Calculated properties

When wurtzite AlN with Gd on 8.33% of the cation sites ((0001) film at -2% biaxial strain, one quasi-random Al44Gd4N48 cell, lowest unconstrained path found for polarization reversal in 48 formula units) is calculated with r²SCAN+rVV10 (remark: not checked against measurements), the switching barrier is 72.0 meV per formula unit.

We ran CCSD(T)//ωB97X-D3(BJ) on the gas-phase ion-pair formation e⁻ + GaMe2(OEt) → GaMe2⁺ + OEt⁻ + e⁻ (remark: not checked against measurements) and found that its thermochemical threshold energy at 0 K is 8.52 eV.

When O at an interstitial site in amorphous In-Ga oxide (In:Ga = 3:1 at. ratio) (at a site where it rests at charge 0 as a peroxide ion, with O bonded to In at 2.12 Å, In at 2.13 Å, In at 2.63 Å, and O bonded to In at 2.16 Å, In at 2.41 Å, In at 2.54 Å) is calculated with HSE06 (relaxed in HSE06) (remark: a learned potential made the glass; not checked against measurements, and a related check on crystals missed; the RPA puts such levels lower in energy; one site in one model), the transition level below conduction band (0/-2) is 0.54 eV.

We ran PBEsol on antimony at the coincidence-lattice interface of copper (111) with the (0001) face of β-phase Si$_{3}$N$_{4}$ (one solute atom per 0.50 nm², matched at 9:1 surface cells, rotated by 0°, Si3N4 strained by -0.3% and -0.3%) (remark: not checked against measurements; an idealized interface, with no sites tried inside the Si3N4) and found that its segregation energy from a substitutional site in bulk Cu (negative if bound) (most stable site) is -0.60 eV.

We ran binary-encounter-Bethe (BEB) theory on Hartree-Fock orbitals with an ωB97M-V threshold on gaseous HOCl (name: hypochlorous acid) (remark: not checked against measurements) and found that its total electron-impact ionization cross section at 12 eV is 0.0726 Å², its total electron-impact ionization cross section at 15 eV is 0.530 Å², its total electron-impact ionization cross section at 20 eV is 1.47 Å², its total electron-impact ionization cross section at 30 eV is 3.03 Å², its total electron-impact ionization cross section at 50 eV is 4.47 Å² and its total electron-impact ionization cross section at 70 eV is 4.88 Å².

When lithium metatantalate (R3c) (LiNbO3-type structure, in tension along [10-10], other stresses relaxed) is calculated with r²SCAN, the stiffness of the softest long-wavelength acoustic wave (at 8.8% tensile strain) is 32.1 GPa.

When an In atom (neighbours O at 2.04, 2.11, 2.20 and 2.27 Å; nearest metal In at 3.09 Å; 2.08 Å from the defect) with the most spin in its sphere at an O vacancy (charge +1; the missing O was bonded to 3 In; nearest metals In at 2.1 Å, In at 2.2 Å, In at 2.3 Å, Zn at 2.9 Å and Ga at 3.4 Å) in amorphous InGaZnO$_{4}$ quenched at 3 K/ps is calculated with HSE06 on r²SCAN geometries (remark: not checked against measurements; a learned potential made the glass; this method's Ga and In couplings were 30 to 70% too small in two measured radicals; the isotropic part lacks core polarization; this form is never the stable one in HSE06), the isotropic ¹¹⁵In hyperfine coupling is 2753 MHz, the principal ¹¹⁵In hyperfine value (smallest in size) is 2695 MHz, the principal ¹¹⁵In hyperfine value (middle in size) is 2698 MHz and the principal ¹¹⁵In hyperfine value (largest in size) is 2865 MHz.

We ran PBEsol on the Sn$_\text{Hf}$-V$_\text{Hf}$ associate in baddeleyite-type hafnium(IV) oxide (in the lowest form on its migration path) (remark: a rival form or path lies close; not checked against measurements) and found that its lowest principal value of the elastic dipole (positive if it expands the crystal) (charge -4, Fermi level at the valence band top) is 6.5 eV, its middle principal value of the elastic dipole (positive if it expands the crystal) (charge -4, Fermi level at the valence band top) is 10.9 eV and its highest principal value of the elastic dipole (positive if it expands the crystal) (charge -4, Fermi level at the valence band top) is 24.7 eV.

When the gas-phase reaction Si(CH3)3(OC(CF3)(CHC(CF3)(O))) → Hhfac + Si(CH2)(CH3)2 (Hhfac: hexafluoroacetylacetone (enol)) is calculated with ωB97M-V (remark: this method missed its lab check on main-group barriers; the saddle lies below the separated products), the activation enthalpy at 298 K (one step) is 296.7 kJ/mol and the activation entropy at 298 K and 1 bar (one step) is 8 J/(mol K).

When one B atom on free-standing pristine hexagonal bilayer SiO2 is calculated with HSE06-D3(BJ) on r²SCAN+rVV10 geometries (remark: r2SCAN+rVV10 missed the one such barrier measured; partly strain, at r2SCAN+rVV10's lattice constant), the barrier to pass through the sheet from where it lands is 0.23 eV, the energy relative to the free atom (at the transition state for passing through) is 0.01 eV and the barrier to pass through the sheet from its deepest site is 0.38 eV.

We ran r²SCAN on F-43m InP containing 3.1×10²⁰ cm⁻³ of S_P defects (1.56% of P sites) (periodic array of neutral dopants, at the undoped r2SCAN+rVV10 lattice, no spin-orbit coupling) (remark: the same calculation in HSE06 missed its lab check; the Fermi level is uncertain; the sampled k-points may miss some valleys) and found that its Fermi level above the valence band edge is 1.886 eV and its rise of the absorption edge is 0.883 eV.

We ran r²SCAN on Mg at the Cu(111)/TiN(111) coincidence interface with Ti-terminated TiN (substituting on the most compressed Cu site, one solute atom per 0.66 nm², matched at 4:3 surface cells, rotated by 30°, TiN strained by -2.4% and -2.4%) (remark: not checked against measurements; an idealized interface, with no sites tried inside the TiN) and found that its segregation energy from a substitutional site in bulk Cu (negative if bound) is 0.02 eV.